First-principles data

Formula	Case	Method	Remark	Lower bound on the orders of magnitude by which uptake is faster on Ru(0001) than on SiOCH at 150 °C	Upper bound on log10 of the uptake-rate ratio, Ru(0001) to SiOCH, at 150 °C
uncovered Ru(0001) compared with a SiOCH surrogate, methylated amorphous SiO2 carrying 2.8 Si-bound CH3 and 1.4 OH per nm²	initial uptake of bis(acetylacetonato)dicarbonylruthenium with no inhibitor, p_precursor = 10 Pa	transition-state theory on optB88-vdW//r2SCAN+rVV10 (no better than guessing on published processes)	r2SCAN+rVV10 missed its lab check on sticking probabilities; first steps on ideal surfaces, not a film's selectivity; one patch of a glass that a learned potential made; the limits are for a further step that takes 1 s or no time; the slab may have a lower form; this approach missed its lab check on selectivity; uptake on Ru(0001) may be too high	6.4	9.2